KGeSb (space group P6₃mc) | r²SCAN-L | harmonic mean of the directional hole effective masses: 0.314 m_0
HfRb₂Cl₂I₄ (space group C2/m) | mBEEF | harmonic mean of the directional hole effective masses: 1.535 m_0